First-principles data

Compound	System	Method	Remark	Initial-state contribution to the Zn 1s binding energy shift from the average over Zn atoms in the defect-free film [eV]	Zn 1s binding energy shift in the initial-state approximation, relative to the same atom without the defect [eV]
amorphous InGaZnO4 (cooled at 270 K/ps)	Zn atom (bonded to 4 O; 3.59 Å from the defect) at an O vacancy (charge +2; the missing O was bonded to 1 In, 1 Ga and 1 Zn; nearest metals Zn at 1.9 Å, In at 2.2 Å, Zn at 2.5 Å, Ga at 3.1 Å and Zn at 3.4 Å)	r2SCAN	not checked against measurements; a learned potential made the glass; includes a lasting rearrangement of the glass; without the cell's charged background, about 0.2 eV higher per unit of positive charge; with the core hole its sign may differ	0.30	0.28